Computed values

At the DFT-r2SCAN level, a complex of one oxygen vacancy and one added fluorine atom near the boundary between an amorphous Al2O3 film and bixbyite-phase In2O3(001) (at a depth of 1.9 Å in amorphous Al2O3 from interface 1) (remark: one site in one model; shallow levels aren't counted) shows a stable charge across the gap of bixbyite In2O3 of 1 e.